Computed values

compound; symmetry; system; functional; remark; result; measured
trigonal Mo2S7SeW2; P3m1; bromine-for-selenium substitution, substitution level 1/4; PBE+D3(BJ); -; substitution energy E_sub 1.06 eV; -
orthorhombic GeSi3; Imm2; phosphorus-for-germanium substitution, substitution level 1/8; DFT-r2SCAN; -; substitution energy E_sub 0.28 eV; -
(100) tetragonal As2Ni2Sr surface; I4/mmm; 8.3 Å thick film; DFT-PBE; -; "mean nearest-neighbor separation 2.478 Å; extent of the slab's atomic coordinates along the surface normal 6.806 Å; shortest interatomic contact 2.296 Å"; -
CdBr2; -; sheet; vdW-DF-cx; -; electron affinity χ 3.45 eV; -
(11-20) trigonal B2NP surface; P3m1; 10.1 Å thick film; DFT-HSE06; -; calculated band gap 1.25 eV; -
trigonal HfN3TiZr; P3m1; neutral hafnium antisite on the titanium site, 24-site supercell; DFT-PBEsol; -; "average nearest-neighbor outward relaxation at the defect site 0.029 Å; maximum displacement of a host atom from its unrelaxed position 0.034 Å"; -
monoclinic S3Se7Sn5; Cm; two-dimensional crystal, 1-layer; PBE+D3(BJ); -; directional harmonic mean hole mass ⟨1/mh*⟩⁻¹ 0.333 m0; -
(001) monoclinic GeO4Ti surface; P21/c; 9.8 Å thick film; DFT-HSE06; -; calculated minimum vertical band gap 3.743 eV; -
Hg; -; (001) surface slab, about 8 Å thick, with indium in place of the outermost mercury; DFT-PBE; doubtful; near-Fermi-level density of states (DOS, window half-width ≈ 0.2 eV) 0.552 states/eV per atom; -
(001) monoclinic Co2Ir surface; C2/c; 4.2 Å thick film; DFT-PBE; -; surface energy 2.13 J/m2; -
Mo3SSe5; -; two-dimensional crystal; DFT-PBE; doubtful: the cell and its end members may not have kept one structure; mixing enthalpy ΔH_mix with respect to MoSe2 and MoS2 in the same 2D structure 0.068 meV atom⁻¹; -
(100) rutile-type O2Si surface; -; 6.3 Å thick film; LAK; -; ionization energy 9.19 eV; O2Si (amorphous): ionisation energy = 9.4 eV
hexagonal MgSe2Zn; P63mc; -; DFT (LDA); -; calculated minimum vertical band gap 1.703 eV; -
SnGe; Pmma; neutral Ge vacancy, 32-atom cell; DFT-PBEsol; -; near-Fermi-level density of states (DOS, window half-width ≈ 0.4 eV) 0.288 states/eV per atom; -
In2PSb; P3m1; (11-20) surface, 8.7 Å film; DFT-PBEsol; -; "mean nearest-neighbor separation 2.594 Å; extent of the slab's atomic coordinates along the surface normal 7.648 Å; shortest interatomic contact 2.501 Å"; -
hexagonal MoS2TaTe2; P-6m2; antimony-for-molybdenum substitution, substitution level 1/4; DFT-PBE; doubtful; near-Fermi-level density of states (DOS, window half-width ≈ 0.4 eV) 0.574 states/eV per atom; -
In2Pd; -; (010) surface slab, ~7 Å slab cut parallel to {100} of the tetragonal parent structure, with Au occupying the outermost In sites; DFT-r2SCAN; -; electron work function 4.83 eV; -
AsSbSTe2; R3m; Se substituting for S, 1 in 7; DFT-PBEsol; -; substitution energy E_sub -0.05 eV; -
Al4As3Sb; Cm; Ga substituting for Al (site 4 of 4), under +1.2% of biaxial strain in the (10-10) plane (on the ordered crystal's own axes), 1 in 16; DFT-PBEsol; -; "lattice constant a 7.053 Å; b 4.149 Å; lattice parameter c 13.78 Å; average distance from the dopant site to its 4 nearest neighbors 2.546 Å; atomic volume change ΔΩ/Ω0 -0.023 %"; -
Be2Zn3SeSTe3; Pm; -; DFT-PBE; -; conduction-band effective mass 0.15 m0; -
(11-20) rhombohedral AlGaSb2 surface; R3m; 8.8 Å thick film; PBE+D3(BJ); -; ionization energy 4.61 eV; -
rhombohedral Al2GaInO6; R3; -; MACE-MPA-0+D3(BJ) (machine-learned potential); -; formation energy -2.56 eV per atom; -
alpha-SiZr; -; aluminum-for-silicon substitution, 12.5% Al doping, -1.6% biaxial strain in the (001) plane; DFT-PBEsol; -; near-Fermi-level density of states (DOS, window half-width ≈ 0.4 eV) 0.326 states/eV per atom; -
K6NbSbSe8; R3; -; DFT-PBE; doubtful: it includes the strain energy of another functional's geometry; formation energy -0.99 eV per atom; -